| Compound | System | Method | Remark | Result |
|---|---|---|---|---|
| neutral Ar atom interacting with a neutral In atom in vacuum | pair energy minus the sum of the isolated-atom energies, lowest state found | scalar-relativistic r2SCAN | not checked against measurements | interaction energy (0.25 Å apart) 9232.9 eV; interaction energy (0.3 Å apart) 6170.0 eV; interaction energy (0.35 Å apart) 4196.2 eV; interaction energy (0.4 Å apart) 2941.7 eV; interaction energy (0.45 Å apart) 2132.8 eV; interaction energy (0.5 Å apart) 1589.3 eV |
| neutral V atom interacting with a neutral Tl atom in vacuum | pair energy minus the sum of the isolated-atom energies, lowest state found | scalar-relativistic LDA | not checked against measurements | interaction energy (0.3 Å apart) 10334.1 eV; interaction energy (0.35 Å apart) 6894.2 eV; interaction energy (0.4 Å apart) 4708.4 eV; interaction energy (0.45 Å apart) 3320.4 eV; interaction energy (0.5 Å apart) 2411.3 eV; interaction energy (0.6 Å apart) 1333.4 eV |
| an isolated pair of neutral P and Te atoms | lowest electronic state found, relative to the separate atoms | scalar-relativistic LDA | not checked against measurements | interaction energy (0.25 Å apart) 8226.8 eV; interaction energy (0.3 Å apart) 5488.9 eV; interaction energy (0.35 Å apart) 3775.4 eV; interaction energy (0.4 Å apart) 2652.8 eV; interaction energy (0.45 Å apart) 1919.0 eV; interaction energy (0.5 Å apart) 1429.6 eV |
| neutral Zn atom interacting with a neutral Pd atom in vacuum | pair energy minus the sum of the isolated-atom energies, lowest state found | scalar-relativistic Hartree-Fock | not checked against measurements | interaction energy (0.3 Å apart) 8669.1 eV; interaction energy (0.35 Å apart) 5814.3 eV; interaction energy (0.4 Å apart) 4036.0 eV; interaction energy (0.45 Å apart) 2911.0 eV; interaction energy (0.5 Å apart) 2106.5 eV; interaction energy (0.6 Å apart) 1097.6 eV |
| neutral Ar atom interacting with a neutral Sb atom in vacuum | pair energy minus the sum of the isolated-atom energies, lowest state found | scalar-relativistic Hartree-Fock | not checked against measurements | interaction energy (0.25 Å apart) 9573.7 eV; interaction energy (0.3 Å apart) 6384.6 eV; interaction energy (0.35 Å apart) 4316.0 eV; interaction energy (0.4 Å apart) 3037.0 eV; interaction energy (0.45 Å apart) 2212.3 eV; interaction energy (0.5 Å apart) 1660.0 eV |
| neutral Y atom interacting with a neutral Hf atom in vacuum | pair energy minus the sum of the isolated-atom energies, lowest state found | scalar-relativistic LDA | not checked against measurements; lacks spin-orbit coupling, which matters here | interaction energy (1.1 Å apart) 136.0 eV; interaction energy (1.2 Å apart) 86.86 eV; interaction energy (1.3 Å apart) 55.53 eV; interaction energy (1.4 Å apart) 35.19 eV; interaction energy (1.5 Å apart) 21.77 eV; interaction energy (1.6 Å apart) 12.91 eV |
| neutral Cl atom interacting with a neutral Rh atom in vacuum | pair energy minus the sum of the isolated-atom energies, lowest state found | scalar-relativistic ωB97M-V | not checked against measurements | interaction energy (1.2 Å apart) 39.34 eV; interaction energy (1.3 Å apart) 23.81 eV; interaction energy (1.4 Å apart) 13.84 eV; interaction energy (1.5 Å apart) 7.340 eV; interaction energy (1.6 Å apart) 3.099 eV; interaction energy (1.8 Å apart) -1.396 eV |
| an isolated pair of neutral Nb and Pd atoms | lowest electronic state found, relative to the separate atoms | scalar-relativistic PBE0 | not checked against measurements | interaction energy (0.7 Å apart) 920.5 eV; interaction energy (0.8 Å apart) 540.3 eV; interaction energy (0.9 Å apart) 317.9 eV; interaction energy (1 Å apart) 190.9 eV; interaction energy (1.1 Å apart) 116.7 eV; interaction energy (1.2 Å apart) 71.59 eV |
| an isolated pair of neutral C and Pt atoms | lowest electronic state found, relative to the separate atoms | scalar-relativistic r2SCAN | not checked against measurements | interaction energy (0.5 Å apart) 722.9 eV; interaction energy (0.6 Å apart) 403.6 eV; interaction energy (0.7 Å apart) 226.6 eV |
| neutral N atom interacting with a neutral Tl atom in vacuum | pair energy minus the sum of the isolated-atom energies, lowest state found | scalar-relativistic MP2 | not checked against measurements | interaction energy (0.5 Å apart) 903.7 eV; interaction energy (0.6 Å apart) 502.9 eV; interaction energy (0.7 Å apart) 289.2 eV |
| an isolated pair of neutral Mo and Hg atoms | lowest electronic state found, relative to the separate atoms | scalar-relativistic r2SCAN | not checked against measurements | interaction energy (0.9 Å apart) 440.0 eV; interaction energy (1 Å apart) 273.7 eV; interaction energy (1.1 Å apart) 174.8 eV; interaction energy (1.2 Å apart) 114.4 eV; interaction energy (1.3 Å apart) 76.35 eV; interaction energy (1.4 Å apart) 51.68 eV |
| neutral Pt atom interacting with a neutral Hg atom in vacuum | pair energy minus the sum of the isolated-atom energies, lowest state found | scalar-relativistic PBE0 | not checked against measurements; lacks spin-orbit coupling, which matters here | interaction energy (2 Å apart) 2.883 eV; interaction energy (2.2 Å apart) 0.235 eV; interaction energy (2.4 Å apart) -0.588 eV |
| neutral Xe atom interacting with a neutral Tl atom in vacuum | pair energy minus the sum of the isolated-atom energies, lowest state found | scalar-relativistic Hartree-Fock | not checked against measurements; lacks spin-orbit coupling, which matters here | interaction energy (2 Å apart) 11.01 eV; interaction energy (2.2 Å apart) 6.108 eV; interaction energy (2.4 Å apart) 3.450 eV; interaction energy (2.6 Å apart) 1.968 eV; interaction energy (2.8 Å apart) 1.126 eV; interaction energy (3 Å apart) 0.644 eV |
| neutral Cr atom interacting with a neutral Ba atom in vacuum | pair energy minus the sum of the isolated-atom energies, lowest state found | scalar-relativistic r2SCAN | not checked against measurements | interaction energy (2.2 Å apart) 0.768 eV; interaction energy (2.4 Å apart) 0.153 eV; interaction energy (2.6 Å apart) -0.161 eV; interaction energy (2.8 Å apart) -0.410 eV |
| neutral B atom interacting with a neutral W atom in vacuum | pair energy minus the sum of the isolated-atom energies, lowest state found | scalar-relativistic ωB97M-V | not checked against measurements; lacks spin-orbit coupling, which matters here | interaction energy (0.7 Å apart) 188.1 eV; interaction energy (0.8 Å apart) 110.5 eV; interaction energy (0.9 Å apart) 65.39 eV; interaction energy (1 Å apart) 38.91 eV; interaction energy (1.1 Å apart) 22.82 eV; interaction energy (1.2 Å apart) 12.92 eV |
| neutral Li atom interacting with a neutral Mn atom in vacuum | pair energy minus the sum of the isolated-atom energies, lowest state found | scalar-relativistic r2SCAN | not checked against measurements | interaction energy (0.3 Å apart) 704.1 eV; interaction energy (0.35 Å apart) 478.0 eV; interaction energy (0.4 Å apart) 336.4 eV; interaction energy (0.45 Å apart) 244.6 eV; interaction energy (0.5 Å apart) 183.0 eV; interaction energy (0.6 Å apart) 108.1 eV |
| neutral Au atom interacting with a second neutral Au atom in vacuum | pair energy minus the sum of the isolated-atom energies, lowest state found | scalar-relativistic LDA | not checked against measurements | interaction energy (1 Å apart) 356.5 eV; interaction energy (1.1 Å apart) 227.8 eV; interaction energy (1.2 Å apart) 146.3 eV; interaction energy (1.3 Å apart) 94.09 eV; interaction energy (1.4 Å apart) 59.56 eV; interaction energy (1.5 Å apart) 37.17 eV |
| neutral Si atom interacting with a neutral Ga atom in vacuum | pair energy minus the sum of the isolated-atom energies, lowest state found | scalar-relativistic CCSD(T) | not checked against measurements | interaction energy (0.2 Å apart) 8279.8 eV; interaction energy (0.25 Å apart) 5188.3 eV; interaction energy (0.3 Å apart) 3392.0 eV; interaction energy (0.35 Å apart) 2287.0 eV; interaction energy (0.4 Å apart) 1592.1 eV; interaction energy (0.45 Å apart) 1147.5 eV |
| an isolated pair of neutral C and La atoms | lowest electronic state found, relative to the separate atoms | scalar-relativistic PBE0 | not checked against measurements | interaction energy (1 Å apart) 55.77 eV; interaction energy (1.1 Å apart) 32.44 eV; interaction energy (1.2 Å apart) 17.46 eV; interaction energy (1.3 Å apart) 8.081 eV; interaction energy (1.4 Å apart) 2.335 eV; interaction energy (1.5 Å apart) -1.146 eV |
| neutral Be atom interacting with a neutral Cu atom in vacuum | pair energy minus the sum of the isolated-atom energies, lowest state found | scalar-relativistic CCSD(T) | not checked against measurements | interaction energy (1.4 Å apart) 2.414 eV; interaction energy (1.5 Å apart) 1.040 eV; interaction energy (1.6 Å apart) 0.116 eV; interaction energy (1.8 Å apart) -0.845 eV |
| neutral Li atom interacting with a second neutral Li atom in vacuum | pair energy minus the sum of the isolated-atom energies, lowest state found | scalar-relativistic r2SCAN | not checked against measurements | interaction energy (1.2 Å apart) 3.906 eV; interaction energy (1.3 Å apart) 3.168 eV; interaction energy (1.4 Å apart) 2.519 eV; interaction energy (1.5 Å apart) 1.904 eV; interaction energy (1.6 Å apart) 1.370 eV; interaction energy (1.8 Å apart) 0.513 eV |
| neutral Be atom interacting with a neutral Ag atom in vacuum | pair energy minus the sum of the isolated-atom energies, lowest state found | scalar-relativistic PBE0 | not checked against measurements | interaction energy (0.9 Å apart) 53.81 eV; interaction energy (1 Å apart) 32.98 eV; interaction energy (1.1 Å apart) 20.52 eV; interaction energy (1.2 Å apart) 12.85 eV; interaction energy (1.3 Å apart) 7.974 eV; interaction energy (1.4 Å apart) 4.777 eV |
| neutral Na atom interacting with a neutral Co atom in vacuum | pair energy minus the sum of the isolated-atom energies, lowest state found | scalar-relativistic LDA | not checked against measurements | interaction energy (1 Å apart) 45.14 eV; interaction energy (1.1 Å apart) 27.12 eV; interaction energy (1.2 Å apart) 16.42 eV; interaction energy (1.3 Å apart) 10.17 eV; interaction energy (1.4 Å apart) 6.257 eV; interaction energy (1.5 Å apart) 3.644 eV |
| neutral In atom interacting with a neutral Tl atom in vacuum | pair energy minus the sum of the isolated-atom energies, lowest state found | scalar-relativistic Hartree-Fock | not checked against measurements | interaction energy (0.4 Å apart) 8667.4 eV; interaction energy (0.45 Å apart) 6063.4 eV; interaction energy (0.5 Å apart) 4394.0 eV; interaction energy (0.6 Å apart) 2477.5 eV; interaction energy (0.7 Å apart) 1441.0 eV; interaction energy (0.8 Å apart) 861.1 eV |